First-principles data

We ran GW (G0W0 from LDA) on H₄NBr in P-43m, cubic and found that its calculated Eg^dir is 6.682 eV.